DFT results

At the r2SCAN on HSE06 geometries level, a vacancy–H defect pair (V$_{B}$–H$_{i}$) in c-BN (charge +1, spin 3/2, about C3v symmetry, nucleus: N with 4 B at 1.56 to 1.57 Å, 2.41 Å from the atom with the most spin, mean of 6 alike) (remark: a state with opposed spins is lower; not HSE06's ground state; in a test radical the isotropic part was over 25% off the all-electron value) shows an isotropic ¹⁴N hyperfine coupling a of 2.75 MHz and an axial ¹⁴N hyperfine coupling b (A∥ = a + 2b) of 1.12 MHz.

At the PBEsol on HSE06 geometries level, a B–Mg defect pair (BAl–MgAl) in w-AlN (charge +1, spin 1, about Cs symmetry, nucleus: N with 3 Al at 1.89 to 1.92 Å, with the most spin) shows an isotropic ¹⁴N hyperfine coupling a of 9.34 MHz, an axial ¹⁴N hyperfine coupling b (A∥ = a + 2b) of 15.7 MHz, a quadrupole coupling eQVzz/h of ¹⁴N of 4.86 MHz and a net spin on the atom (in its Voronoi cell) of 0.694 electrons.

At the PBEsol on HSE06 geometries level, Cd on Ga's site next to F on N's site in wurtzite GaN in P63mc (charge 0, spin 1/2, about C1 symmetry, nucleus: N with 4 Ga at 1.95 to 1.96 Å, 1.96 Å from the atom with the most spin) (remark: this charge is never the stable one) shows an isotropic ¹⁴N hyperfine coupling a of 12.4 MHz, an axial ¹⁴N hyperfine coupling b (A∥ = a + 2b) of 1.40 MHz, a quadrupole coupling eQVzz/h of ¹⁴N of 0.21 MHz and a net spin on the atom (in its Voronoi cell) of 0.031 electrons.

At the r2SCAN on HSE06 geometries level, Ag on Si's site in beta-Si3N4 in P63/m (charge -2, spin 1/2, about Cs symmetry, nucleus: N with 3 Si at 1.72 to 1.75 Å, 4.58 Å from the atom with the most spin) (remark: in a test radical the isotropic part was over 25% off the all-electron value) shows an isotropic ¹⁴N hyperfine coupling a of 6.67 MHz and an axial ¹⁴N hyperfine coupling b (A∥ = a + 2b) of 1.84 MHz.

According to PBEsol on HSE06 geometries, a N–N defect pair (NO–NO) in hexagonal La$_2$O$_3$ in P$\bar{3}$m1 (charge +3, spin 1/2, on the O site with 4 La at a mean 2.39 Å and the O site with 4 La at a mean 2.39 Å, about Ci symmetry, nucleus: N with 1 N at 1.18 Å and 4 La at 2.58 to 2.99 Å, part of the defect and with the most spin, mean of 2 alike) has an isotropic ¹⁴N hyperfine coupling a of 1.66 MHz, an axial ¹⁴N hyperfine coupling b (A∥ = a + 2b) of 19.5 MHz, a quadrupole coupling eQVzz/h of ¹⁴N of 4.49 MHz and a net spin on the atom (in its Voronoi cell) of 0.379 electrons.